Simulation summary

[r²SCAN] ZrVZn (P4/nmm), at 2.5 GPa: lattice constant a = 3.071 Å, lattice constant c = 10.46 Å, density = 6.988 g/cm³, mean distance to the nearest neighbour = 2.652 Å, mean distance from the Zn site to its 12 nearest neighbours = 2.873 Å